Calculated properties

compound, symmetry, case, functional, remark, result
Lu2Hf4Ga3N3, Cmcm, (010) face, r2SCAN meta-GGA, -, E_surf 1.61 J/m²
"cubic boron arsenide (111)A with a hexagonal Zr3Al3C5(0001) overlayer, fit 2", -, -, r²SCAN+rVV10, this method failed a lab check: work of separation, work of separation 2.82 J/m²
rock-salt terbium nitride (100) with a tetragonal dimolybdenum boride (001) overlayer, -, -, r²SCAN+rVV10, this method failed a lab check: work of separation, work of separation 2.54 J/m²
Sc6GaBi, P4/mmm, partner: MgO(001), r2SCAN meta-GGA, -, r²SCAN work of adhesion Wad with MgO(001) 1.58 J/m²
gallium phosphide (110) contacted by zinc, -, -, r²SCAN with HSE06 band edges, this method failed a lab check: a barrier's change between two contacts on one III–V crystal; this method failed a lab check: a barrier's change between two nitrides or other such compounds on Si or Ge, barrier height ΦBn 1.42 eV; barrier height ΦBp 0.819 eV
AuCu3-type TmIn3(111) with a hexagonal terbium(0001) overlayer, -, -, r²SCAN+rVV10, -, work of separation 2.22 J/m²; closest atomic contact across the interface 3.19 Å; work function difference (Tb minus TmIn3) -0.837 eV
orthorhombic nickel monosilicide (011) with an orthorhombic copper germanide (001) overlayer, -, -, r²SCAN+rVV10, -, work of separation 2.31 J/m²; closest atomic contact across the interface 2.20 Å; work function difference (Cu3Ge minus NiSi) -0.0521 eV
cubic lanthanum nitride (100)/tetragonal tribarium silicate (001) heterojunction, -, -, r²SCAN+rVV10 with HSE06 band edges, -, VBM of LaN relative to Ba3SiO5 1.52 eV; CBM of LaN relative to Ba3SiO5 -2.78 eV